Calculated properties

When gaseous In(EtCp)Me2⁻ (doublet, rearranged, anion of: (ethylcyclopentadienyl)dimethylindium) is calculated with ωB97X-D3(BJ), the shortest In-C distance is 2.195 Å. We ran PBE0-D3(BJ) on gaseous InCp3 and found that its shortest In-C distance (centre to ligand) is 2.231 Å, its longest In-C distance (centre to ligand) is 3.345 Å, its intrinsic atomic orbital charge on the central In is 1.04 e and its Bader charge on the central In is 1.31 e.